First-principles data

Compound  Space group  Case  Functional  Result
Al3PdSc3Si2  P-62m  -  MS0  density of states within about 0.2 eV of the Fermi level 0.376 states/eV per atom
AsCo2Te2  P6_3/mmc  2D form, 3-layer-thick film  HSE06+D3(BJ)  density of states within about 0.2 eV of the Fermi level 0.188 states/eV per atom
CoNi3Pt2  Cm  (0 1 0) slab, t_film = 5.3 Å  r2SCAN  density of states within about 0.2 eV of the Fermi level 0.814 states/eV per atom; spin polarisation near the Fermi level -51.66 %; largest spin moment on one atom 2.227 μB
CrW  -  thin film exposing the (001) face, roughly 12 Å in thickness, outermost W sites occupied by Mo  LDA  density of states within about 0.2 eV of the Fermi level 0.948 states/eV per atom
Rh4NiZn  C2/m  (010) surface, 15.7 Å film  LDA  density of states within about 0.2 eV of the Fermi level 1.637 states/eV per atom
Ba3Ag5  Cmcm  (110) surface, 8.9 Å film  HSE06  density of states within about 0.2 eV of the Fermi level 0.500 states/eV per atom
ZrTiC2  R-3m  (11-20) surface, 9.5 Å film  PBEsol  density of states within about 0.2 eV of the Fermi level 0.364 states/eV per atom
Ge4ScTi  Amm2  (0 1 0) slab, t_film = 5.6 Å  HSE06  density of states within about 0.2 eV of the Fermi level 0.504 states/eV per atom